First-principles data

Calculations on the transition state in the aqueous cleavage of the Si-H bond of SiH(SiH3)2-H (a cluster model of silicon) by water (2 further explicit waters, in pure water, direct path with no adduct; at this point: Si-O forms, Si-H breaks and 3 H transfers) with B3LYP-D4/C-PCM yield a Si-H distance (bond to the leaving group) of 1.699 Å, a magnitude of the imaginary frequency of 329 cm-1, a Si-O distance (forming bond) of 1.735 Å and an angle between the forming bond and the bond to the leaving group of 83 degrees.
With LAK + Landauer transport, we obtain for about 20 Å of melt-quenched TaN sandwiched between fcc Cu(111) contacts (the lowest in energy of 3 small samples, listed from the bottom up, close-packed rows parallel, the two leads aligned) (remark: the same calculation in r2SCAN missed its lab check on sharp joins of pure metals; a learned potential made the glass) a specific resistance of 7.48 fΩ m², a mean electron reflection probability of 89.3 % and a Landauer conductance per area of 0.1194 ×10¹⁵ S/m².
Calculations on MoHCp2 adsorbed on Mo(321) with RPBE//rev-vdW-DF2 (remark: the same calculation in rev-vdW-DF2 missed its lab check; some starts fell apart, so it may be short-lived) yield a formation energy (against Mo(s), CH4(g) and H2(g)) of 10.78 eV.
With a collision-limit estimate on ωB97M-V//PBE0-D3(BJ), we obtain for the gas-phase reaction Hf(NMe2)3(OMe) → Hf(NMe2)3 + OMe (remark: not checked against measurements) a log10 of an upper bound on the high-pressure rate constant in s⁻¹ (200 °C) of -37.2, a log10 of an upper bound on the high-pressure rate constant in s⁻¹ (300 °C) of -27.4 and a log10 of an upper bound on the high-pressure rate constant in s⁻¹ (400 °C) of -20.6.